Calculated properties

| Crystal | Symmetry | Case | Method | Remark | Result |
|---|---|---|---|---|---|
| CoSi4 | P3_121 | Sn-on-Si substitution (site 2 of 3), 1 in 24 | hybrid DFT (HSE06) | - | ΔE_sub 0.8 eV |
| InAuPdY | F-43m | (110) surface plane, 9.6 Å film | rev-vdW-DF2 | doubtful: it includes the strain energy of another functional's geometry | specific surface energy 1.2 J/m² |
| Pd9Nb2Y | I4/mmm | neutral Y-on-Pd antisite defect (site 3 of 4), 24-atom cell, from the pure elements | DFT (PBEsol) | - | defect formation energy 1.1 eV |
| Fe3Mn2 | C2/m | (100) surface plane, 17.2 Å film | DFT (PBEsol) | - | mean nearest-neighbour distance 2.380 angstrom; separation of the film's two opposite outermost atomic planes 15.93 angstrom; shortest interatomic distance 2.369 angstrom |
| In2CuAu6 | P4_2/mnm | (110) surface plane, 12.5 Å film | DFT (r2SCAN) | - | mean nearest-neighbour distance 2.770 angstrom; separation of the film's two opposite outermost atomic planes 11.08 angstrom; shortest interatomic distance 2.657 angstrom |
| Ga2Pt4FeMn | P4/mmm | - | N12 | - | mean density of states in a window of roughly ±0.4 eV centred on E_F 0.649 states/eV per atom; spin polarization near the Fermi level -55.03 %; highest spin moment of any atom 3.549 μ_B |
| ScZn3AlO6 | R3m | - | DFT (r2SCAN) | - | cell parameter a 3.215 angstrom; lattice constant c 41.12 angstrom |
| ZrTa2Al4 | I4/mmm | (101) surface, 8.4 Å film | r²SCAN+SOC | - | vacuum work function 4.5 eV |
| NiWSi | Pnma | (001) surface plane, 3.5 Å film | HISS | doubtful: it includes the strain energy of another functional's geometry | specific surface energy 2.8 J/m² |
| Al4CuNi2 | I4/mmm | - | DFT (r2SCAN) | - | mean density of states in a window of roughly ±0.4 eV centred on E_F 0.385 states/eV per atom |
| BaSn2Ge2 | I4/mmm | neutral Ba vacancy, 25-atom cell, from the pure elements | DFT (r2SCAN) | - | defect formation energy 2.8 eV |
| HfWCr4 | F-43m | neutral Cr vacancy, 24-atom cell | rSCAN | - | mean density of states in a window of roughly ±0.4 eV centred on E_F 0.850 states/eV per atom |
| SnMn2F6 | P-31m | (11-20) surface plane, 8.3 Å film | r²SCAN+rVV10 | doubtful: it includes the strain energy of another functional's geometry | specific surface energy 0.4 J/m² |
| TiZr4HfN6 | P3m1 | - | HISS | - | mean density of states in a window of roughly ±0.4 eV centred on E_F 0.280 states/eV per atom |
| CuNi | P6_3/mmc | - | DFT (r2SCAN) | - | cell parameter a 2.475 angstrom; lattice constant c 8.189 angstrom |
| Ir2Fe | C2/m | - | DFT (PBEsol) | not the ground state | speed of sound (longitudinal, polycrystalline) 5.181 km s⁻¹; transverse sound velocity v_t of the polycrystalline aggregate 2.936 km s⁻¹; θ_D from elastic constants 413.1 K |
| La8GeSe4S3 | R-3m | neutral Se monovacancy (site 1 of 2), 32-atom cell | DFT (r2SCAN) | - | avg. 1NN radial relaxation around the defect (+ outward, − inward) -0.028 angstrom; largest displacement of a host atom 0.066 angstrom |
| MgSiPAs | Cc | (010) surface, 8.3 Å film | mTASK | - | EA 3.8 eV |
| Nb5Ge | Cmmm | (010) surface plane, 13.5 Å film | vdW-DF3-opt1 | - | mean density of states in a window of roughly ±0.2 eV centred on E_F 1.142 states/eV per atom |
| ZnIr2Sc3 | P4/mmm | (101) surface plane, 9.1 Å film | DFT (PBEsol) | doubtful | mean density of states in a window of roughly ±0.2 eV centred on E_F 0.799 states/eV per atom |
| Ti2PbCaO6 | P4mm | neutral Ca-on-Ti antisite defect (site 2 of 2), 40-atom cell | DFT (r2SCAN) | - | avg. 1NN radial relaxation around the defect (+ outward, − inward) 0.210 angstrom; largest displacement of a host atom 0.287 angstrom |
| WLaMgNaO6 | C2/m | - | DFT (r2SCAN) | - | cell parameter a 7.768 angstrom; lattice parameter b 7.858 angstrom; lattice constant c 7.873 angstrom |
| AlCuCo | P3m1 | neutral Co monovacancy, 27-atom cell, from the pure elements | SevenNet-0 (machine-learned potential) | - | defect formation energy 1.3 eV |
| KP | P2_12_12_1 | (100) surface plane, 12.0 Å film | hybrid DFT (HSE06) | - | EA 2.4 eV |